Simulation summary

Within DD-r2SCAN, interstitial C in monoclinic HfO2 (space group P21/c) (net spin 0 μB at charge +4 and 1 μB at charge +3, in a metastable form at charge +3) (remark: one charge is never the lowest (negative U); the host also self-traps holes; such values missed their lab check) is found to have a spectral width of the emission at T = 0 K (h⁺ capture, initial q = +3) of 0.55 eV. Within HISS, a Sc interstitial defect (Scᵢ) in diamond cubic Si (space group No. 227) (net magnetization 2 μB (q = +1), 3 μB (q = 0)) (remark: the spin is unsure; such values missed their lab check) is found to have a PL FWHM (0 K, electron capture, initial charge +1) of 0.09 eV and a spectral width of the emission at T = 0 K (h⁺ capture, initial q = 0) of 0.10 eV. A W interstitial defect (Wᵢ) in alpha-GaN (net magnetization 1 μB (q = +1), 0 μB (q = 0)) was studied in HSE06 (remark: the same atoms are lower as another defect; such values missed their lab check), where its spectral width of the emission at T = 0 K (h⁺ capture, initial q = 0) equals 0.35 eV. As on Si's site in β-Si3N4 (space group P63/m) (net spin 1 μB at charge -2 and 0 μB at charge -3) was studied in HSE06 (remark: it has rearranged away from the named sites; one charge is never the lowest (negative U); such values missed their lab check), where its spectral width of the emission at T = 0 K (h⁺ capture, initial q = -3) equals 0.57 eV. Interstitial Ir in 4H-SiC (space group P63mc) (net spin 0 μB at charge +1 and 1 μB at charge 0) was studied in HISS (remark: such values missed their lab check), where its PL FWHM (0 K, electron capture, initial charge +1) equals 0.30 eV and its spectral width of the emission at T = 0 K (h⁺ capture, initial q = 0) equals 0.37 eV.